DFT results

Task: estimate the DFT (r2SCAN) result for the (010) face of InNiMg (#62) (t$_{film}$ = 8.6 Å).
Answer: surface energy σ 1.06 J/m2

Q: What does DFT (PBEsol) give for the (001) face of ZnTi$_{2}$O (#63) (t$_{film}$ = 6.2 Å)?
A: The surface energy σ is 1.60 J/m2.

Task: estimate the DFT-LDA result for the (010) face of BaI$_{4}$ (#2) (t$_{film}$ = 15.7 Å) (remark: doubtful: it includes the strain energy of another functional's geometry).
Answer: surface energy σ 0.25 J/m2

Task: estimate the DFT (PBEsol) result for the (110) face of CrNaCs$_{2}$F$_{6}$ (#225) (t$_{film}$ = 12.2 Å).
Answer: surface energy σ 0.38 J/m2

Task: estimate the PET-OMat-S (machine-learned potential) result for the (010) face of RhSr$_{2}$BaO$_{5}$ (#71) (t$_{film}$ = 5.9 Å).
Answer: surface energy σ 1.11 J/m2

Q: What does WC give for the (010) face of ZnRh$_{2}$Y$_{2}$ (#15) (t$_{film}$ = 10.6 Å) (remark: doubtful: it includes the strain energy of another functional's geometry)?
A: The surface energy σ is 1.71 J/m2.

Q: What does HSEsol+SOC give for the (110) face of LaAsP (#14) (t$_{film}$ = 10.1 Å) (remark: doubtful: it includes the strain energy of another functional's geometry)?
A: The surface energy σ is 1.17 J/m2.

Q: What does LDA+SOC give for the (010) surface of AuAl (Pnma) (7.0 Å film)?
A: The surface energy σ is 1.46 J/m2.